## CaScPt [#139], hydrogen in an interstitial position
r2SCAN results
binding energy (BE) of one additional H atom: 0.75 eV
relaxation volume Ω_rel of an interstitial hydrogen atom: -1.3 Å³
change in the cell's net magnetic moment due to a single hydrogen interstitial: 0.00 Bohr magnetons

## Lu5Pt2Sn [I4/mcm], interstitial H
PBE results
binding energy (BE) of one additional H atom: 1.00 eV
relaxation volume Ω_rel of an interstitial hydrogen atom: -0.2 Å³
change in the cell's net magnetic moment due to a single hydrogen interstitial: 0.00 Bohr magnetons

## HfCu2Si2 [I4/mmm], interstitial H
r2SCAN results
binding energy (BE) of one additional H atom: -1.50 eV
relaxation volume Ω_rel of an interstitial hydrogen atom: 5.0 Å³
change in the cell's net magnetic moment due to a single hydrogen interstitial: 0.00 Bohr magnetons

## YZrPd2 [Pmmn], interstitial H
r2SCAN results
binding energy (BE) of one additional H atom: 0.45 eV
relaxation volume Ω_rel of an interstitial hydrogen atom: -0.7 Å³
change in the cell's net magnetic moment due to a single hydrogen interstitial: 0.00 Bohr magnetons

## TbRhSi3 [I4mm], interstitial H
r2SCAN results
remark: 4f moments left out
binding energy (BE) of one additional H atom: -0.68 eV
relaxation volume Ω_rel of an interstitial hydrogen atom: 4.7 Å³
change in the cell's net magnetic moment due to a single hydrogen interstitial: 0.00 Bohr magnetons

## ScNiGa₅ [#123], hydrogen in an interstitial position
r2SCAN results
binding energy (BE) of one additional H atom: -0.82 eV
relaxation volume Ω_rel of an interstitial hydrogen atom: 3.9 Å³
change in the cell's net magnetic moment due to a single hydrogen interstitial: 0.00 Bohr magnetons

## ReAlSi [#63], hydrogen in an interstitial position
LDA results
binding energy (BE) of one additional H atom: -1.30 eV
relaxation volume Ω_rel of an interstitial hydrogen atom: 3.3 Å³
change in the cell's net magnetic moment due to a single hydrogen interstitial: 0.00 Bohr magnetons

## CaCu₅Sb [#11], hydrogen in an interstitial position
r2SCAN results
binding energy (BE) of one additional H atom: -0.06 eV
relaxation volume Ω_rel of an interstitial hydrogen atom: 1.4 Å³
change in the cell's net magnetic moment due to a single hydrogen interstitial: 0.00 Bohr magnetons

## Hf₆Co₇Ga₁₆ [#225], hydrogen in an interstitial position
r2SCAN results
binding energy (BE) of one additional H atom: 0.61 eV
relaxation volume Ω_rel of an interstitial hydrogen atom: -2.2 Å³
change in the cell's net magnetic moment due to a single hydrogen interstitial: -2.42 Bohr magnetons

## LaCu₄Al [#65], hydrogen in an interstitial position
BEEF-vdW results
binding energy (BE) of one additional H atom: 0.06 eV
relaxation volume Ω_rel of an interstitial hydrogen atom: 1.3 Å³
change in the cell's net magnetic moment due to a single hydrogen interstitial: 0.00 Bohr magnetons

## Sc2Co3Si5 [C2/c], interstitial H
r2SCAN results
binding energy (BE) of one additional H atom: -0.42 eV
relaxation volume Ω_rel of an interstitial hydrogen atom: 2.3 Å³
change in the cell's net magnetic moment due to a single hydrogen interstitial: 0.05 Bohr magnetons

## CaCu5-type SrCu₅, hydrogen in an interstitial position
r2SCAN results
binding energy (BE) of one additional H atom: 0.09 eV
relaxation volume Ω_rel of an interstitial hydrogen atom: 2.7 Å³
change in the cell's net magnetic moment due to a single hydrogen interstitial: 0.00 Bohr magnetons

## CaMg₂Pd [#63], hydrogen in an interstitial position
r2SCAN results
binding energy (BE) of one additional H atom: 0.31 eV
relaxation volume Ω_rel of an interstitial hydrogen atom: 1.0 Å³
change in the cell's net magnetic moment due to a single hydrogen interstitial: 0.00 Bohr magnetons

## Os₄B₅ [#187], hydrogen in an interstitial position
r2SCAN results
binding energy (BE) of one additional H atom: -1.37 eV
relaxation volume Ω_rel of an interstitial hydrogen atom: 3.3 Å³
change in the cell's net magnetic moment due to a single hydrogen interstitial: 0.00 Bohr magnetons

## W₂SiB [#63], hydrogen in an interstitial position
r2SCAN results
binding energy (BE) of one additional H atom: -1.06 eV
relaxation volume Ω_rel of an interstitial hydrogen atom: 2.7 Å³
change in the cell's net magnetic moment due to a single hydrogen interstitial: 0.00 Bohr magnetons

## ScCu₄Al₈ [#139], hydrogen in an interstitial position
r2SCAN results
binding energy (BE) of one additional H atom: -0.69 eV
relaxation volume Ω_rel of an interstitial hydrogen atom: 2.7 Å³
change in the cell's net magnetic moment due to a single hydrogen interstitial: 0.00 Bohr magnetons